Calculated properties

LAK on r2SCAN geometries predicts that an O atom (bonded to 2 Ga and 1 Zn; 3.47 Å from the defect) at an O vacancy (charge +2; the missing O was bonded to 2 Ga and 1 Zn; nearest metals Zn at 1.8 Å, Ga at 2.1 Å, Ga at 2.6 Å, Zn at 3.0 Å and Ga at 3.3 Å) in amorphous GaZnO_x (Ga/Zn = 2/1) (remark: such values missed their lab check; a learned potential made the glass) has an oxygen-17 quadrupolar coupling C_Q of 3.93 MHz.
LAK on r2SCAN geometries gives an O atom (bonded to 3 Ga; 3.36 Å from the defect) at interstitial H (charge +1; as a hydroxyl; nearest metals Ga at 2.5 Å, Ga at 2.5 Å, Ga at 2.8 Å, Ga at 2.9 Å and Ga at 3.2 Å) in amorphous Ga2O3 (remark: such values missed their lab check; a learned potential made the glass; includes a lasting rearrangement of the glass) an oxygen-17 quadrupolar coupling C_Q of 6.17 MHz.